Calculated properties

formula; space group; case; method; remark; result
rutile TiO2; P4_2/mnm, no. 136; platinum on the titanium site, M_tot = 0 μ_B at q = 0, M_tot = 1 μ_B at q = -1; HISS; "depends on the cell's size; the host also self-traps holes; from an extrapolated curve; such barriers missed their lab check, and real ones can be far lower"; Marcus barrier for hole capture in charge state -1 1.69 eV
β-Ga2O3; C2/m, no. 12; vacancy on the oxygen sublattice paired with aluminum on the gallium site, Ga site with 6 O neighbours at a mean 2.00 Å and O site with 4 Ga neighbours at a mean 2.01 Å, magnetic moment 0 μ_B at q = +2 and 1 μ_B at q = +1, metastable configuration at q = +1; DFT-r2SCAN; "one charge is never the lowest (negative U); it has rearranged away from the named sites; the pair isn't bound at some charges; the host also self-traps holes; from an extrapolated curve; such barriers missed their lab check, and real ones can be far lower"; Marcus barrier for hole capture in charge state +1 1.46 eV
4H-SiC; -; magnesium on the silicon site paired with beryllium on the silicon site, hh configuration (hexagonal Si site + hexagonal Si site), total magnetic moment 1 μB for q = -1 and 0 μB for q = -2, metastable configuration for q = -2; DFT-r2SCAN; "the spin is unsure; such barriers missed their lab check, and real ones can be far lower"; "electron capture barrier from Marcus theory (initial charge state -1) 2.31 eV; classical barrier for hole capture at charge state -2 (configuration-coordinate diagram) 0.94 eV; Marcus barrier for hole capture in charge state -2 0.36 eV"
diamond cubic Si; -; interstitial fluorine paired with a substitutional platinum atom, net spin moment: 0 μB for charge +1, 1 μB for charge 0, metastable defect configuration for charge +1; DFT-r2SCAN; such barriers missed their lab check, and real ones can be far lower; "electron capture barrier from Marcus theory (initial charge state +1) 0.21 eV; Marcus barrier for hole capture in charge state 0 0.23 eV"
β-Si3N4; P6_3/m, no. 176; antisite silicon on the nitrogen sublattice paired with aluminum on the silicon site, N site type: 3 × Si at mean 1.73 Å, spin polarization 1 μB at q = +1 and 0 μB at q = 0; DFT-HSE06; "one charge is never the lowest (negative U); the pair isn't bound at some charges; such barriers missed their lab check, and real ones can be far lower"; "electron capture barrier from Marcus theory (initial charge state +1) 2.34 eV; classical barrier for hole capture at charge state 0 (configuration-coordinate diagram) 0.31 eV; Marcus barrier for hole capture in charge state 0 0.14 eV"
wurtzite GaN; P6_3mc, no. 186; vacancy on the nitrogen sublattice paired with boron on the gallium site, M_tot = 0 μ_B at q = +3, M_tot = 1 μ_B at q = +2; DFT-r2SCAN; "one charge is never the lowest (negative U); such barriers missed their lab check, and real ones can be far lower"; "electron capture barrier from Marcus theory (initial charge state +3) 0.36 eV; classical barrier for hole capture at charge state +2 (configuration-coordinate diagram) 0.12 eV; Marcus barrier for hole capture in charge state +2 0.12 eV"
low quartz (SiO2); -; vacancy on the oxygen sublattice paired with carbon on the silicon site, net spin moment: 0 μB for charge -2, 1 μB for charge -3, metastable defect configuration for charge -2; DFT-HSE06; "it has rearranged away from the named sites; an unsure charge correction; other motions may carry the capture; one vibration describes it poorly; from an extrapolated curve; such barriers missed their lab check, and real ones can be far lower"; Marcus barrier for hole capture in charge state -3 1.34 eV
wurtzite AlN; P6_3mc, no. 186; carbon on the aluminum site, net spin moment: 0 μB for charge -1, 1 μB for charge -2, metastable defect configuration for charge -1; HISS; "it has rearranged away from the named sites; one charge is never the lowest (negative U); other motions may carry the capture; one vibration describes it poorly; from an extrapolated curve; such barriers missed their lab check, and real ones can be far lower"; Marcus barrier for hole capture in charge state -2 1.00 eV
monoclinic ZrO2; P2_1/c, no. 14; gallium on the zirconium site, M_tot = 1 μ_B at q = 0, M_tot = 0 μ_B at q = -1; DD-r2SCAN; "the same atoms are lower as another defect; from an extrapolated curve; such barriers missed their lab check, and real ones can be far lower"; electron capture barrier from Marcus theory (initial charge state 0) 2.01 eV